DFT results

Hf atom at the [1-210]-axis symmetric tilt grain boundary on the (10-11) plane of hcp Ru, area per solute atom of 0.66 nm² by RPBE (remark: the same calculation in r2SCAN missed its lab check) => E_seg at the most favorable segregation site, relative to a substitutional site in bulk Ru (negative if bound) -0.50 eV